Computed values

[r2SCAN+rVV10] AlCl3 adsorbed on Cu(100), with half a layer of Cl in fourfold hollows (c(2×2)), coverage 0.99 per nm², intact: shortest bond from adsorbate Al to surface Cl = 2.44 Å, largest change in Al-Cl bond length on adsorption = 0.031 Å
[r2SCAN+rVV10] AlCl3 adsorbed on chlorinated α-Al2O3(0001), with 5.1 terminal Cl and 5.1 bridging OH per nm², adsorbed as the whole molecule, 0.73 per square nanometre: shortest bond from adsorbate Al to surface Cl = 2.31 Å, shortest hydrogen bond (O-H···Cl, from the surface's H to the acceptor) = 2.16 Å, largest change in Al-Cl bond length on adsorption = 0.064 Å